- clean nickel (111) surface, ordered monolayer of the thiol C8H18S (R-SH → RS* + ½ H2, R = octyl), Γ = 3.85 molecules nm⁻², 1/cell: optB88-vdW on rev-vdW-DF2 geometries (remark: not checked against measurements; uncertain by about 0.2 μB) m_spin(coated FM slab) − m_spin(uncoated FM slab) -0.3 μB per molecule